Calculated properties

Compound & Space group & Case & Functional & Remark & Result \\
\hline
ZnO & - & Ag substitutional on Zn neighboring a Zn vacancy defect (AgZn–VZn), charge +1, spin 1, about C1 symmetry, nucleus: O with 3 Zn at 1.97 to 1.99 Å and 1 Ag at 2.25 Å, 6.25 Å from the atom with the most spin & HSE & the ground state is unsure & ¹⁷O HFC principal value Aii (lowest in magnitude) 4.89 MHz; principal component of A(¹⁷O) with the second-largest magnitude 5.32 MHz; ¹⁷O HFC principal value Aii (greatest in magnitude) 44.5 MHz; core spin-polarisation contribution to A_iso(¹⁷O) -11.4 MHz \\
an O vacancy near the interface of SiO2 on Si(001) & - & 5.3 Å into the amorphous SiO2 from interface 1 & HISS & one site in one model; one charge is only metastable; the same calculation in HSE06 missed its lab check & (+2/0) charge transition level above the Si VBM -1.48 eV; (+1/0) charge transition level above the Si VBM -3.15 eV \\
monoclinic Ga2O3 & - & Pd substitutional on Ga (PdGa), Ga site with O coordination number 6 and average bond distance 2.00 Å, supercell moment 0 μB for charge +1, 1 μB for charge 0 & HISS & the host also self-traps holes; such values missed their lab check & Eem for hole capture at q = 0 (vertical, if radiative) 1.43 eV; E_opt (vertical), hole photoionization to the valence band from charge +1 4.15 eV \\
NbSi2 & #180 & vacancy-mediated Cu diffusion, at a Nb lattice site with a paired Nb vacancy, rich limits bounded by the pure elements or by spontaneously forming vacancies, no competing compounds included & r²SCAN & this method missed its lab check; an upper bound; diffusion in real samples may be far faster & diffusion activation energy at the equilibrium vacancy concentration under Nb-rich conditions 8.31 eV; diffusion activation energy at the equilibrium vacancy concentration under Si-rich conditions 6.71 eV \\
amorphous indium gallium zinc oxide with an atomic ratio of In:Ga:Zn = 3:1:2 & - & O atom (bonded to 2 In and 2 Zn; 3.45 Å from the defect) at an O vacancy (charge +2; the missing O was bonded to 2 In, 1 Ga and 1 Zn; nearest metals In at 1.9 Å, Ga at 2.0 Å, In at 2.6 Å, In at 2.9 Å and Zn at 3.2 Å) & LAK on r²SCAN geometries & such values missed their lab check; a learned potential made the glass; includes a lasting rearrangement of the glass & ¹⁷O C_Q 2.37 MHz \\
Al(N(CH3)2)3* + NiCl2* → Al(N(CH3)2)3Cl* + NiCl* on the Al-terminated Ni2Al3(10-11) surface & - & - & RPBE//rev-vdW-DF2 & - & activation energy Ea (reference: reactants adsorbed separately) 1.43 eV \\
reaction Ru(dmbd)(CO)2* → Ru(dmbd)(CO)* + CO* on Ru(10-15) & - & dmbd: 2,3-dimethylbutadiene & harmonic transition-state theory on rev-vdW-DF2 & this method missed its lab check on barriers; a bond is so stretched that an adsorbate may be little more than its pieces; the path may not begin at the reactant's pose; no saddle, as the path falls straight to the products & log10 of the forward rate coefficient in s⁻¹ at 200 °C 12.9; log10 of the forward rate coefficient in s⁻¹ at 300 °C 12.9; log10 of the forward rate coefficient in s⁻¹ at 400 °C 12.9 \\
OH-terminated amorphous SiO2 (4.1 OH nm⁻²) & - & band of the Si-O stretch of OH bonded to Si (mixed with the bend of OH bonded to Si; motion of the slab's own bonds; the higher in wavenumber of 2 such; one mode per cell) at the reacting site before the step O-H* + Hf(NEtMe)4 → O-Hf(NEtMe)3* + HNEtMe, cell covering 1.5 square nanometres & rev-vdW-DF2 & not checked against measurements; one small patch, and a learned potential made the glass & IR intensity per cell from the dynamic dipole normal to the surface 0.0 km/mol \\
Si & - & substitutional As dopant neighboring a substitutional As dopant (AsSi–AsSi), total magnetic moment 1 μB for q = +1 and 0 μB for q = 0 & HSE & it has rearranged away from the named sites; the pair isn't bound at some charges & donor level (0/+1) above Ev 0.85 eV; donor level (0/+1) below Ec 0.29 eV \\
the first transition state in the aqueous cleavage of the Hf-N bond of HfF3-NHHf(OH)3 (a cluster model of the oxidised surface of a nitride of Hf) by HF & - & 3 further explicit waters, etchant at 1 mol/L, a path on which the metal first binds the new group; at this point: Hf-F forms & B3LYP-D4/C-PCM & - & Hf–N distance to the leaving group 2.281 Å; magnitude of the imaginary vibrational frequency 104 cm-1; r(Hf–F, forming) 3.189 Å; bond angle between the attacking and departing groups 89 degrees \\
BAs:Ge (F-43m, [Ge] = 2.3×10²¹ cm⁻³, 6.25% of the B sublattice) & - & periodic dopants in charge state q = 0, undoped lattice parameters from r2SCAN, w/o SOC & TASK on r²SCAN geometries & not checked against measurements & calculated band gap Eg of the undoped host 1.579 eV \\
bare (111)-oriented platinum surface & - & surface Pt atom (bonded to 9 Pt, and to C of the adsorbate; 0.2 Å above the adsorbate-free surface's top heavy atom; one of 2 alike) beside reacted GaEt3 (split into C2H5Ga (on Pt) and 2 × C2H5 (on Pt)), surface coverage 0.94 nm⁻² & r²SCAN ΔSCF on r²SCAN+rVV10 geometries & its lab check passed, but had no case like this; other products may be lower & BE(Pt 4f7/2) relative to the Fermi edge with single-line experimental calibration 71.52 eV; ΔBE(Pt 4f7/2) vs. the substrate peak 0.46 eV; initial-state part of BE(Pt 4f7/2) − BE(substrate Pt 4f7/2) -0.02 eV; final-state term of ΔEB(Pt 4f7/2) relative to the substrate peak 0.48 eV \\
Re & P63/mmc & dissolved Hf & PBEsol on r²SCAN geometries & the same calculation in r2SCAN missed its lab check on differences between solutes & equilibrium Ea for diffusion via vacancies, from the ground-state site 4.72 eV \\
gas-phase reaction of RuCl2(CO)2 with CH3CH2I giving the oxidative-addition product Ru(C2H5)Cl2I(CO)2 & - & - & r²SCAN-D4//ωB97X-D3(BJ) & the same calculation in ωB97M-V missed its lab check on activation energies; backside and radical paths weren't searched & activation enthalpy at 298 K relative to the separated reactants on the singlet surface 33.7 kJ mol⁻¹ \\
first intermediate species in the splitting of the Si–O linkage of SiF3–OSiH3 (a molecular cluster model of SiO2) by HF attack in water & - & 1 further explicit water, etchant at 1 mol/L, associative path; at this point: adduct & B3LYP-D4/C-PCM & - & Si–O distance to the leaving group 1.695 Å \\
MoSi2 & I4/mmm & Zr on Si's site & r²SCAN & - & q_Bader(Zr) 1.42 e; local magnetic moment on Zr 0 μB; V_rel 12.3 Å3; shortest Zr-Mo interatomic distance 2.68 Å; shortest Zr-Si interatomic distance 2.69 Å \\